Computed values

crystal  symmetry  method  remark  magnetic moment [μB/atom]
AcRu<sub>2</sub>Ge<sub>2</sub>  I4/mmm  r2SCAN  -  0.00
Sr<sub>4</sub>PdSe<sub>3</sub>  Pm-3m  r2SCAN+rVV10  -  0.00
CuMg<sub>8</sub>Ni<sub>15</sub>O<sub>24</sub>  Cm  HSE06  the magnetic order is undecided  0.02
sodium orthoborate (Na<sub>3</sub>BO<sub>3</sub>)  P2<sub>1</sub>/c  r2SCAN  -  0.00
CsAlTaSi<sub>2</sub>N<sub>5</sub>  P3m1  r2SCAN+rVV10  -  0.00
zinc selenite (ZnSeO<sub>3</sub>)  Pnma  HSE06  -  0.00
LuIr<sub>2</sub>Ge<sub>2</sub>  P4/nmm  r2SCAN  -  0.00
Pt8CuAg15  Cm  r2SCAN+rVV10  -  0.00